Crystal, System, Functional, Remark, log10 of the relative uptake rate on W(110) versus SiO2 at 150 °C, log10 of the relative uptake rate on W(110) versus SiO2 at 250 °C, log10 of the relative uptake rate on W(110) versus SiO2 at 350 °C
bare W(110) versus amorphous SiO2 with 4.1 OH per nm², "initial uptake of bis(cyclopentadienyl)dimethylhafnium after the inhibitor aniline (100 Pa; a full layer wherever it stays), precursor at 10 Pa", transition-state theory on rev-vdW-DF2//r2SCAN+rVV10 (no better than guessing on published processes), "this method missed its lab check on sticking probabilities; first steps on ideal surfaces, not a film's selectivity; one patch of a glass that a learned potential made; the slab has a lower form; this approach missed its lab check on selectivity; uptake on W(110) is rough", -7.0, -7.1, -6.8